First-principles data

We ran GGA-PBEsol on the (110) tetragonal intermetallic ScTiCo2 surface (P4/mmm) (film 6.3 angstroms in thickness) and found that its work function Φ is 4.03 eV. When the (010) orthorhombic intermetallic LaSc2Ga4 surface (Immm) (film 8.3 angstroms in thickness) is calculated with HSE, the work function Φ is 3.66 eV. We ran GGA-PBEsol on the (11-20) face of hexagonal Ti2PdN (titanium palladium nitride) (P6_3/mmc) (film 5.9 angstroms in thickness) and found that its work function Φ is 3.50 eV. When a thin (001)-oriented layer of La5RuTe4 (lanthanum ruthenium telluride) (around 10 Å in thickness, indices relative to the ordered structure's axes) is calculated with GGA-PBEsol, the work function Φ is 3.27 eV. We ran DFT-LDA on the (101) surface of Hf5PtZn4 (P4/mmm) (12.9 Å film) and found that its work function Φ is 4.28 eV. We ran HSE on the (11-20) trigonal intermetallic CaScCu2Ga2 surface (P-3m1) (film 6.4 angstroms in thickness) and found that its work function Φ is 4.00 eV. When the (100) tetragonal intermetallic Ta4Rh5 surface (I4/mmm) (film 16.8 angstroms in thickness) is calculated with r2SCAN+SOC, the work function Φ is 4.31 eV. We ran GGA-PBEsol on the (11-20) face of rhombohedral Ta2VC2 (tantalum vanadium carbide) (R-3m) (film 6.1 angstroms in thickness) and found that its work function Φ is 3.74 eV. We ran r²SCAN on the (001) face of orthorhombic SrMgGe3 (strontium magnesium germanide) (Cmcm) (film 8.1 angstroms in thickness) and found that its work function Φ is 3.98 eV. When V_Te⁰ (site 1 of 2) in a sheet of Ta2Te2Se (periodic cell with 30 atoms) is calculated with DFT-LDA, the work function Φ is 4.98 eV. When the (100) surface of Y8IrZn2 (C2/m) (8.4 Å film) is calculated with HSE12s, the work function Φ is 3.19 eV. We ran N12 on the (100) tetragonal intermetallic ScHfCu surface (P4/nmm) (film 6.3 angstroms in thickness) and found that its work function Φ is 3.19 eV. We ran GGA-PBEsol on a thin (110)-oriented layer of intermetallic BaCa2Mg (≈12-Å-thick layer with the outermost Ca substituted by Sr, indices in the ordered crystal's lattice basis) and found that its work function Φ is 2.67 eV. We ran MGGAC on the (110) surface of Ti2TaGe (P4/mmm) (11.7 Å film) and found that its work function Φ is 4.68 eV. When an isolated sheet of monoclinic Zr2TaTe6 (zirconium tantalum telluride) (C2/m) (number of layers: 2) is calculated with rev-vdW-DF2, the work function Φ is 4.85 eV. When a thin (100)-oriented layer of intermetallic BaAu2InSn (around 9 Å in thickness) is calculated with BEEF-vdW, the work function Φ is 3.97 eV. We ran SOGGA on the (010) monoclinic intermetallic InAu2SnBi surface (C2/m) (film 8.9 angstroms in thickness) and found that its work function Φ is 4.22 eV. We ran BEEF-vdW on a thin (11-20)-oriented layer of intermetallic Ba3Au (approximately 14 Å thick, with Ag on the outermost Au sites) and found that its work function Φ is 2.67 eV. We ran r²SCAN on a neutral Cu vacancy in a sheet of CuI (36-atom cell) (remark: doubtful) and found that its work function Φ is 5.08 eV. When a (110) film of OsAl (about 11 Å thick) is calculated with PBEsol+SOC, the work function Φ is 4.97 eV. We ran vdW-DF-C09 on the (010) orthorhombic Cs2NiPo2 surface (Immm) (film 12.6 angstroms in thickness) and found that its work function Φ is 2.87 eV. When the (10-10) trigonal intermetallic Zr2Ni4ZnAl surface (P-3m1) (film 14.1 angstroms in thickness) is calculated with r²SCAN, the work function Φ is 3.75 eV. We ran GGA-PBEsol on the (100) tetragonal intermetallic TiVAl2 surface (I4/mmm) (film 11.6 angstroms in thickness) and found that its work function Φ is 4.25 eV. We ran optPBE-vdW on the (010) face of orthorhombic Ca3Cu2O5 (calcium copper oxide) (Immm) (film 7.6 angstroms in thickness) and found that its work function Φ is 4.35 eV. We ran GGA-PBEsol on the (100) surface of ZrMoN (P4/nmm) (11.2 Å film) and found that its work function Φ is 3.38 eV. We ran HSE on the (001) orthorhombic intermetallic ZrPtPd2 surface (Cmcm) (film 4.6 angstroms in thickness) and found that its work function Φ is 4.80 eV. We ran GGA-PBEsol on the (110) face of cubic MnRhSb (manganese rhodium antimonide) (F-43m) (film 8.5 angstroms in thickness) and found that its work function Φ is 4.55 eV. When the (11-20) rhombohedral ordered Zr0.5Ti0.5As surface (R3m) (film 7.3 angstroms in thickness) is calculated with MS-B86bl, the work function Φ is 3.95 eV. When the (10-11) surface of Ag2Cu2In (R-3m) (10.0 Å film) is calculated with GGA-PBEsol, the work function Φ is 4.12 eV. When the (11-20) rhombohedral intermetallic Ni2CuAl4 surface (R-3m) (film 6.1 angstroms in thickness) is calculated with GGA-PBEsol, the work function Φ is 4.70 eV. When the (100) tetragonal intermetallic YPtZnAl2 surface (I4mm) (film 8.2 angstroms in thickness) is calculated with HSE, the work function Φ is 4.20 eV. We ran PBEsol+SOC on the (110) tetragonal intermetallic VNi2Al surface (P4/mmm) (film 3.7 angstroms in thickness) and found that its work function Φ is 4.50 eV.